First-principles data

## sinoite (Si₂ON₂)
Boltzmann equation in r²SCAN results
wave-like tunneling fraction of the lattice thermal conductivity at room temperature from the Boltzmann transport equation with r2SCAN: 0.23 %
κL anisotropy (max/min) at room temperature from the r²SCAN phonon BTE: 1.30
r2SCAN BTE phonon thermal conductivity κph in the direction of poorest heat conduction at room temperature: 76.42 W/m·K
mean relative phonon linewidth at room temperature (BTE, r2SCAN): 0.35 %
BTE-calculated mean phonon thermal conductivity κph at room temperature using the r²SCAN functional: 90.91 W/m·K
mean phonon thermal conductivity κph at room temperature and 20 nm grain size calculated with the r2SCAN functional: 15.37 W/m·K

## Al₂MgGeN₄ in Pmn2₁, #31
Boltzmann equation in r²SCAN results
wave-like tunneling fraction of the lattice thermal conductivity at room temperature from the Boltzmann transport equation with r2SCAN: 0.26 %
κL anisotropy (max/min) at room temperature from the r²SCAN phonon BTE: 1.07
r2SCAN BTE phonon thermal conductivity κph in the direction of poorest heat conduction at room temperature: 84.68 W/m·K
mean relative phonon linewidth at room temperature (BTE, r2SCAN): 0.30 %
r²SCAN-calculated mean κph at room temperature: 88.53 W/m·K

## ScAlB₂O₆ in R-3, #148
Boltzmann equation in r²SCAN results
wave-like tunneling fraction of the lattice thermal conductivity at room temperature from the Boltzmann transport equation with r2SCAN: 1.79 %
lattice thermal conductivity anisotropy κ_max/κ_min at room temperature (r2SCAN): 1.15
minimum over directions of the r2SCAN lattice thermal conductivity (LTC) at room temperature: 19.79 W/m·K
mean relative phonon linewidth at room temperature (r2SCAN): 0.8 %
BTE-calculated mean phonon thermal conductivity κph at room temperature using the r²SCAN functional: 21.80 W/m·K

## SnK₂O₃ in Pnma, #62
Boltzmann equation in r²SCAN+rVV10 results
wave-like tunneling fraction of the lattice thermal conductivity at room temperature from the Boltzmann transport equation with r2SCAN: 23.30 %
κL anisotropy (max/min) at room temperature from the r²SCAN phonon BTE: 2.32
r2SCAN BTE phonon thermal conductivity κph in the direction of poorest heat conduction at room temperature: 1.07 W/m·K
mean relative phonon linewidth at room temperature (BTE, r2SCAN): 5.11 %
BTE-calculated mean phonon thermal conductivity κph at room temperature using the r²SCAN functional: 1.65 W/m·K

## Sr₄BaO₅ in C2/m, #12
Boltzmann equation in r²SCAN results
wave-like tunneling fraction of the lattice thermal conductivity at room temperature from the Boltzmann transport equation with r2SCAN: 8.62 %
lattice thermal conductivity anisotropy κ_max/κ_min at room temperature (r2SCAN): 1.55
minimum over directions of the r2SCAN lattice thermal conductivity (LTC) at room temperature: 3.23 W/m·K
mean relative phonon linewidth at room temperature (r2SCAN): 3.8 %
BTE-calculated mean phonon thermal conductivity κph at room temperature using the r²SCAN functional: 4.16 W/m·K

## HfIn₂O₅ in Pnma, #62
Boltzmann equation in r²SCAN results
wave-like tunneling fraction of the lattice thermal conductivity at room temperature from the Boltzmann transport equation with r2SCAN: 26.74 %
κL anisotropy (max/min) at room temperature from the r²SCAN phonon BTE: 1.29
r2SCAN BTE phonon thermal conductivity κph in the direction of poorest heat conduction at room temperature: 2.17 W/m·K
mean relative phonon linewidth at room temperature (BTE, r2SCAN): 5.77 %
r²SCAN-calculated mean κph at room temperature: 2.58 W/m·K

## rhombohedral GaLaO₃ in R-3c, #167
Boltzmann equation in r²SCAN results
wave-like tunneling fraction of the lattice thermal conductivity at room temperature from the Boltzmann transport equation with r2SCAN: 15.49 %
κL anisotropy (max/min) at room temperature from the r²SCAN phonon BTE: 1.32
r2SCAN BTE phonon thermal conductivity κph in the direction of poorest heat conduction at room temperature: 3.11 W/m·K
mean relative phonon linewidth at room temperature (BTE, r2SCAN): 3.75 %
BTE-calculated mean phonon thermal conductivity κph at room temperature using the r²SCAN functional: 3.44 W/m·K
mean phonon thermal conductivity κph at room temperature and 20 nm grain size calculated with the r2SCAN functional: 2.63 W/m·K

## AgCd2AlTe4 in I-42m
Boltzmann equation in r²SCAN+rVV10 results
wave-like tunneling fraction of the lattice thermal conductivity at room temperature from the Boltzmann transport equation with r2SCAN: 3.98 %
κL anisotropy (max/min) at room temperature from the r²SCAN phonon BTE: 1.01
r2SCAN BTE phonon thermal conductivity κph in the direction of poorest heat conduction at room temperature: 2.14 W/m·K
mean relative phonon linewidth at room temperature (BTE, r2SCAN): 2.72 %
BTE-calculated mean phonon thermal conductivity κph at room temperature using the r²SCAN functional: 2.14 W/m·K